Calculated properties

DFT (LDA) run on L12 Ni₃Sn, [001] axis strained uniaxially by +1.6% finished: lowest optical phonon at the zone centre (negative if imaginary) = 140.7 cm⁻¹
r²SCAN+rVV10 run on C1 N1 O2 Y4 (I4/mmm) finished: calculated band gap = 0.0 eV